{"compound": "amorphous InGaZnO4 of low density (5.24 g/cm³)", "system": "In atom (bonded to 5 O; 3.01 Å from the defect) at interstitial H (charge +1; as a hydroxyl; nearest metals Ga at 2.5 Å, Zn at 2.7 Å, In at 2.9 Å, Ga at 3.0 Å and In at 3.0 Å)", "method": "r²SCAN", "remark": "such values missed their lab check, which had only other elements; a learned potential made the glass", "quadrupole coupling C_Q of ¹¹⁵In [MHz]": -159, "field-gradient asymmetry η": 0.79}